Simulation summary

DFT-PBEsol run on Cl3 In1 Mn1 (No. 160) (remark: not the ground state) finished: calculated energy gap = 0.73 eV
HSE06@PBE run on Al3 As1 Ga3 P5 (No. 25), +1% uniaxial strain parallel to [100] finished: calculated energy gap = 2.14 eV